Computed values

## rhombohedral Mg2ZrZn9 (No. 166)
r²SCAN results
DOS at the Fermi level: 0.40 per eV per atom

## orthorhombic Cr2MnSi (No. 71)
r²SCAN results
DOS at the Fermi level: 0.61 per eV per atom

## rhombohedral BaPdZn2 (No. 166)
r²SCAN results
DOS at the Fermi level: 0.53 per eV per atom

## orthorhombic Y4GeSiC (No. 63)
r²SCAN results
DOS at the Fermi level: 0.072 per eV per atom

## orthorhombic CrCoAlB2 (No. 38)
r²SCAN results
DOS at the Fermi level: 0.23 per eV per atom

## hexagonal FeV4S8 (No. 194)
r²SCAN results
DOS at the Fermi level: 0.10 per eV per atom

## tetragonal MnCu15Au4 (No. 123)
r²SCAN results
DOS at the Fermi level: 0.30 per eV per atom

## monoclinic MnIBr2 (No. 8)
r2SCAN+U+rVV10 results
DOS at the Fermi level: 0.55 per eV per atom

## tetragonal SrCu4Al8 (No. 139)
r²SCAN results
DOS at the Fermi level: 0.21 per eV per atom

## monoclinic AgZn2Al6 (No. 15)
r²SCAN results
DOS at the Fermi level: 0.34 per eV per atom

## SrSn2 (Fd-3m)
r²SCAN results
DOS at the Fermi level: 0.30 per eV per atom

## monoclinic CuAmBr6 (No. 12)
r2SCAN+U+rVV10 results
DOS at the Fermi level: 0.18 per eV per atom

## monoclinic Y2Pt2Si (No. 15)
r²SCAN results
DOS at the Fermi level: 0.53 per eV per atom

## orthorhombic TiTa4Nb3 (No. 47)
r²SCAN results
DOS at the Fermi level: 1.31 per eV per atom

## tetragonal UNi2Ge2 (No. 139)
r²SCAN results
DOS at the Fermi level: 0.54 per eV per atom

## tetragonal TaRh5Al4 (No. 123)
r²SCAN results
DOS at the Fermi level: 0.26 per eV per atom

## Ti2VRh (P4/mmm)
r²SCAN results
DOS at the Fermi level: 0.78 per eV per atom

## tetragonal LaPd4Si2 (No. 136)
r²SCAN results
DOS at the Fermi level: 0.50 per eV per atom

## orthorhombic UNp2F11 (No. 72)
r2SCAN+U results
DOS at the Fermi level: 0.37 per eV per atom

## monoclinic VSbTe4 (No. 12)
r2SCAN+rVV10 results
DOS at the Fermi level: 0.37 per eV per atom

## cubic ScPdPtIn (No. 216)
r²SCAN results
DOS at the Fermi level: 0.45 per eV per atom

## SmCd2 (P6/mmm)
r²SCAN results
DOS at the Fermi level: 0.71 per eV per atom

## monoclinic Am2O2At (No. 12)
r²SCAN results
DOS at the Fermi level: 0.41 per eV per atom

## FeRu5Al4 (P4/mmm)
r²SCAN results
DOS at the Fermi level: 0.77 per eV per atom